DFT results

clean (0001) surface of cobalt, Ga atom (in ClGa; bonded to Cl, and to 3 Co of the surface) of reacted GaCl3 (split into ClGa (on Co) and 2 × Cl (on Co)), coverage 1.19 per nm² by r²SCAN ΔSCF on r²SCAN+rVV10 geometries (remark: its lab check passed, but had no case like this; its calibration, in a metal, may not carry over; other products may be lower) => core-level Ga 2p3/2 binding energy (from the Fermi level, calibrated to one measured line) 1116.67 eV
clean GaN(10-10) slab, surface Ga atom (bonded to 3 N, and to F of the adsorbate; 0.1 Å below the adsorbate-free surface's top heavy atom; Ga-N 1.83 to 1.93 Å, Ga-adsorbate F 2.04 Å) beside intact adsorbed SiF4, coverage 1.01 per nm² by PBEsol ΔSCF on r²SCAN+rVV10 geometries (remark: its lab check passed, but had no case like this; partly dissociated, with a bond stretched by over 18%; its calibration, in a metal, may not carry over) => core-level Ga 2p3/2 binding energy (from the vacuum level of the adsorbate-free surface, calibrated to one measured line) 1122.04 eV
bare GaAs(110), surface Ga atom (bonded to 3 As, and to C of the adsorbate; 0.1 Å below the adsorbate-free surface's top heavy atom) beside reacted GaEt3 (split into C4H10Ga (on As) and C2H5 (on Ga)), coverage 0.74 per nm² by r²SCAN ΔSCF on r²SCAN+rVV10 geometries (remark: its lab check passed, but had no case like this; its calibration, in a metal, may not carry over; other products may be lower) => core-level Ga 2p3/2 binding energy (from the vacuum level of the adsorbate-free surface, calibrated to one measured line) 1121.41 eV
clean In0.5Ga0.5As(110) slab, surface Ga atom (bonded to 3 As, and to O of the adsorbate; 0.6 Å below the adsorbate-free surface's top heavy atom) beside intact adsorbed acetic acid, coverage 0.69 per nm² by HSE06 ΔSCF on r²SCAN+rVV10 geometries (remark: its lab check passed, but had no case like this; the alloy is an ordered stand-in; its calibration, in a metal, may not carry over) => core-level Ga 2p3/2 binding energy (from the vacuum level of the adsorbate-free surface, calibrated to one measured line) 1121.97 eV
clean (010) surface of β-Ga2O3, surface Ga atom (bonded to 3 O, and to Cl of the adsorbate; 0.1 Å below the adsorbate-free surface's top heavy atom) beside reacted Cl2 (split into Cl (on O) and Cl (on Ga)), coverage 0.73 per nm² by PBEsol ΔSCF on r²SCAN+rVV10 geometries (remark: its lab check passed, but had no case like this; the surface is metastable, as it has a lower form; its calibration, in a metal, may not carry over; other products may be lower) => core-level Ga 2p3/2 binding energy (from the vacuum level of the adsorbate-free surface, calibrated to one measured line) 1123.12 eV
(101) surface of α-cristobalite SiO2 with a single-silanol density of 4.9 nm⁻², Ga atom (bonded to 3 C, and to O of the surface) of intact adsorbed Ga(tBu)3, coverage 0.61 per nm² by HSE06 ΔSCF on r²SCAN+rVV10 geometries (remark: its lab check passed, but had no case like this; its calibration, in a metal, may not carry over) => core-level Ga 2p3/2 binding energy (from the vacuum level of the adsorbate-free surface, calibrated to one measured line) 1121.42 eV